orthorhombic ordered Ga0.75Al0.25As (Amm2, no. 38), [100], [010] shear strain component = +2.25% by MACE-MPA-0 (machine-learned potential) → energy relative to the unstrained cell 0.763 meV/atom, shear stress 0.459 GPa
Mo2S3Te (P3m1), +1.5% uniaxial strain along [0001], other dimensions held by PET-OMat-S+D3(BJ) (machine-learned potential) → energy relative to the unstrained cell 0.718 meV/atom, uniaxial stress, positive in tension 0.760 GPa